DFT results

[rSCAN] BiSbTe3, Te-site S (S_Te) (next to 1 Bi and 2 Sb) in a sheet, substitution level 1/12 (remark: doubtful): electron affinity = 4.58 eV